{"compound": "W(110) (bare) against a-Si3N4 terminated by NH2 at 4.3 per nm² and NH at 4.3 per nm²", "system": "initial uptake of tetrakis(ethylmethylamido)hafnium after the inhibitor trimethoxy(propyl)silane (100 Pa; a full layer wherever it stays), precursor at 10 Pa", "method": "transition-state theory on rev-vdW-DF2//r²SCAN+rVV10 (no better than guessing on published processes)", "remark": "this method missed its lab check on sticking probabilities; first steps on ideal surfaces, not a film's selectivity; one patch of a glass that a learned potential made; the slab has a lower form; this approach missed its lab check on selectivity", "log10[uptake rate on W(110) / uptake rate on Si3N4] at 150 °C": -16.6}